double perovskite Sr2LuBiO6 | r2SCAN+rVV10 | net magnetic moment μ: 0.0 μ_B/atom
Ti3P-type Nb3Si (P42/n), (210) surface | r²SCAN | E_surf: 2.5 J m-2